{"compound": "Au6Si", "space_group": "P4/mmm, No. 123", "method": "AM05", "DOS near E_F (about ±0.4 eV) [states/eV per atom]": 0.322}
{"compound": "Hf3CoGe2(001)", "space_group": "Pnma, No. 62", "system": "thickness t = 5.1 Å", "method": "r2SCAN", "E_surf [J/m²]": 1.86}
{"compound": "alpha-Mg2C3", "system": "Bi_Mg center, on 1 of 16 sublattice sites", "method": "LDA", "computed largest eigenvalue gap in the neighborhood of the Fermi level [eV]": 0.808, "computed energy gap between occupied and unoccupied states [eV]": 0.000}
{"compound": "Fe5Ga3", "space_group": "Cmmm, No. 65", "system": "neutral H_i center, 32-atom host supercell", "method": "PBEsol", "DOS near E_F (about ±0.4 eV) [states/eV per atom]": 0.877, "spin polarisation near the Fermi level [%]": -56.89, "net spin magnetization integrated over the cell [μ_B]": 38.05, "max. atomic spin moment m_s [μ_B]": 2.082}
{"compound": "Ta3Cr5N4", "space_group": "P4mm, No. 99", "system": "Mo_Cr center (site 5 of 5), 20% Mo-doped", "method": "MS1", "remark": "doubtful", "DOS near E_F (about ±0.4 eV) [states/eV per atom]": 0.426, "spin polarisation near the Fermi level [%]": 3.20, "net spin magnetization integrated over the cell [μ_B]": 3.93, "max. atomic spin moment m_s [μ_B]": 2.626}
{"compound": "Ta3Mo2", "space_group": "I4/mmm, No. 139", "method": "r2SCAN+SOC", "DOS near E_F (about ±0.2 eV) [states/eV per atom]": 0.851}
{"compound": "Sc5Al3(110)", "space_group": "P4/mmm, No. 123", "system": "thickness t = 11.0 Å", "method": "PBEsol", "E_surf [J/m²]": 1.41}
{"compound": "InN", "space_group": "P42/mnm", "method": "HSE06", "computed bandgap [eV]": 0.82, "expt.": "InN (P63mc): band gap 0.68 eV (300 K, direct)"}
{"compound": "Hf2Ta3Ge4", "space_group": "P2_1/c, No. 14", "system": "neutral Ta_Ge center (next to 1 Ge, 3 Hf and 5 Ta), 36-atom host supercell", "method": "HSE06", "DOS near E_F (about ±0.4 eV) [states/eV per atom]": 0.287}
{"compound": "TiV2WSi8", "space_group": "P2, No. 3", "method": "r2SCAN", "lattice parameter a [Å]": 4.583, "cell length b [Å]": 8.106, "lattice parameter c [Å]": 4.810}
{"compound": "HfZrCo2Ni2In2", "space_group": "P-4m2, No. 115", "method": "LDA", "remark": "doubtful", "E_mix (ref. HfCoNiIn and ZrCoNiIn, both F-43m) [meV per atom]": 0.101}
{"compound": "Cs2Bi2O5", "space_group": "P1, No. 1", "system": "N_O center (site 5 of 5), 5% N-doped", "method": "PBEsol", "computed largest eigenvalue gap in the neighborhood of the Fermi level [eV]": 0.591, "computed energy gap between occupied and unoccupied states [eV]": 0.151}
{"compound": "GaSeF", "space_group": "Pnnm, No. 58", "system": "nanosheet, 1-layer-thick film", "method": "PBEsol+D3(BJ)", "CBM depth below vacuum [eV]": 4.50}
{"compound": "FePd2Zn", "system": "slab model of the (110) surface, thickness ≈ 8 Å, Ga substituted for the outermost Zn", "method": "PBEsol", "max. atomic spin moment m_s [μ_B]": 3.147}
{"compound": "NbFeIrNi", "space_group": "Pmmm, No. 47", "system": "Pd_Ni center, on 1 of 8 sublattice sites", "method": "PBEsol", "DOS near E_F (about ±0.4 eV) [states/eV per atom]": 0.654, "spin polarisation near the Fermi level [%]": -37.89, "net spin magnetization integrated over the cell [μ_B]": 12.95, "max. atomic spin moment m_s [μ_B]": 1.862}
{"compound": "Ba4Ag3Cu", "space_group": "Pmm2, No. 25", "system": "neutral V_Ba center (next to 3 Ag and 4 Cu), 32-site supercell, all Δμ = 0 relative to the elemental phases", "method": "PBEsol", "formation energy [eV]": 1.69}
{"compound": "Mo3Ir", "space_group": "Pm-3n, No. 223", "system": "Mg_Ir center, on 1 of 8 sublattice sites", "method": "HSE06", "DOS near E_F (about ±0.4 eV) [states/eV per atom]": 0.794}
{"compound": "TiV4Mo", "space_group": "Cmmm, No. 65", "method": "HSE06", "V/N [Å3/atom]": 14.0}
{"compound": "NbMo3As6", "space_group": "Cm, No. 8", "system": "neutral V_Mo center (next to 6 As, 3 Mo and 2 Nb), 30-site supercell, all Δμ = 0 relative to the elemental phases", "method": "r2SCAN", "formation energy [eV]": 2.53}
{"compound": "SrPd2Zn", "space_group": "C2/m, No. 12", "system": "neutral Pd_Sr center (20-fold site), 36-atom host supercell", "method": "rev-vdW-DF2", "DOS near E_F (about ±0.4 eV) [states/eV per atom]": 0.318}
{"compound": "Ni3Au3Te8", "space_group": "R-3m, No. 166", "system": "In_Au center (6-fold site), on 1 of 6 sublattice sites", "method": "r2SCAN", "lattice parameter a [Å]": 7.865, "lattice parameter c [Å]": 19.94, "average nearest-neighbor distance at the 6-coordinate dopant site [Å]": 2.931, "ΔV_atom/V_atom [%]": 1.410}
{"compound": "LaTiNO2", "space_group": "P1, No. 1", "system": "As_O center (site 6 of 8), 6.25% As-doped", "method": "r2SCAN", "computed largest eigenvalue gap in the neighborhood of the Fermi level [eV]": 0.745, "computed energy gap between occupied and unoccupied states [eV]": 0.571}
{"compound": "IrCuAl2", "space_group": "Cmme, No. 67", "method": "optB88-vdW", "DOS near E_F (about ±0.4 eV) [states/eV per atom]": 0.085}
{"compound": "β-Y2Si2O7", "system": "B_Si center, on 1 of 6 sublattice sites", "method": "r2SCAN", "net spin magnetization integrated over the cell [μ_B]": 1, "max. atomic spin moment m_s [μ_B]": 0.556}